First-principles data

Cu4Ag2Ni (space group I4mm), (100) surface, 6.9 Å slab by TM → electronic density of states near the Fermi level (within about 0.2 eV) 0.476 states/eV per atom
In3MnBa (space group Pm-3m) by DFT-HSE06 (remark: doubtful) → G_H 16.68 GPa, E_Hill 30.56 GPa, elastic constant C11 50.42 GPa, elastic constant C12 -12.12 GPa, elastic constant C44 10.65 GPa, Poisson's ratio (Voigt–Reuss–Hill average) -0.084
Sc3Ta2NbC6 (space group C2/m) by SevenNet-l3i5 (machine-learned potential) (remark: without LO-TO splitting) → highest-frequency Γ mode without LO–TO splitting 679 cm⁻¹
AlInPSb (space group P2221), substitutional silicon on the antimony site (Si_Sb), 1 out of 8 by DFT-HSE06 → theoretical largest E_g near the Fermi energy 0.845 eV, theoretical energy gap between occupied and unoccupied states 0.000 eV
Zn5SSe2Te2 (space group Cm), (010) surface, 4.1 Å slab by SOGGA → ionization potential 5.64 eV
PtV2 (space group I4/mmm), (110) surface, 9.3 Å slab by DFT-r2SCAN → surface energy 2.85 J m-2
2H-MoSe2 (space group P63/mmc), substitutional tin on the molybdenum site (Sn_Mo), 1 out of 8 by DFT (LDA) (remark: doubtful: the moment doesn't fit the electron count, so bands are partly filled on this k-mesh) → net μ_spin per cell 1.131 μB, maximum local spin moment 0.228 μB
Zn2CdSTe2 (space group Imm2), (010) surface, 12.8 Å slab by DFT-r2SCAN → ionization potential 5.33 eV
FeCo11Ni3Cu3 (space group P31m), middle pair by PET-OMat-S (machine-learned potential) → pair association energy (negative favors association) 0.056 eV
Al4Ti2Y (space group I4/mmm), (100) surface, 6.8 Å slab by DFT-r2SCAN → work function φ 4.44 eV
Sb6S2Se2Te5 (space group C2/m), sheet, 1 layer by HISS (remark: doubtful: this k-mesh is coarse for a metal) → conduction band minimum below the vacuum level 4.34 eV
Al3Ag8 (space group C2/m), neutral aluminum on the silver site (Al_Ag) (site 3 of 4), aluminum-rich, 33 atoms/cell by DFT-r2SCAN → energy of formation -0.02 eV